Computed values

compound & space group & functional & result & lab value \\
\hline
UFe2Si2 & I4/mmm & DFT-r2SCAN & modulus of rigidity (G) 37 GPa; Young's modulus of elasticity 100 GPa & - \\
K2BaSiO4 & Pmn21 & DFT-r2SCAN & density ρ 3.76 g/cc; atomization energy per atom 5.08 eV/atom & - \\
K$_4$TeI$_2$ & P4$_1$22 & r²SCAN+rVV10 & density ρ 2.35 g/cc; ΔE vs. competing phases 118 meV atom⁻¹; atomization energy per atom 2.67 eV/atom & - \\
As$_2$O$_3$ & P$\bar{4}$2$_1$c & DFT-PBE & enthalpy of formation -1.18 eV/atom & As2O3 (phase not stated): formation enthalpy = -639.73 kJ/mol (298 K) \\
BiNaRb$_2$Cl$_6$ & Fm$\bar{3}$m & r²SCAN+rVV10 & magnetic moment 0.00 μB per atom & - \\
Ce3In & Pm-3m & DFT-PBE & density ρ 7.84 g/cc; ΔE vs. competing phases -31 meV atom⁻¹; atomization energy per atom 4.06 eV/atom; D(E$_F$) 2.93 per eV per atom & - \\
β-BiFeO3 & Pnma & DFT-HSE06 & enthalpy of formation -1.39 eV/atom & - \\
VF$_3$ & P4$_2$/mnm & DFT-r2SCAN & largest site-resolved magnetic moment 1.50 Bohr magnetons; magnetisation μ$_{0M}$ 0.00 T; E(lowest non-FM order) − E(FM) -49 meV per magnetic atom & - \\